Calculated properties

- Al2AsSb in R3m, No. 160, (11-20) slab, t_film = 6.3 Å: PET-OMAD-S (machine-learned potential) surface energy per unit area 0.66 J/m²
- Rb2SbBr6 in Fm-3m, (111) surface, 12.3 Å film: DFT-PBEsol surface energy per unit area 0.06 J/m²